NiO2 [Fd-3m]; r²SCAN+U; density ρ 5.02 g/cc; energy above the lowest-energy combination of other phases 150 meV per atom